Calculated properties

DFT (r2SCAN) gives Mn substituting for Ru at the Σ9 (221)[1-10] symmetric tilt grain boundary in CsCl-type RuAl (substituted for Ru where the boundary is most open, one solute atom per 0.80 nm² of grain boundary) (remark: not checked against measurements) an E_seg relative to a substitutional site in bulk RuAl (negative if bound) of 0.54 eV.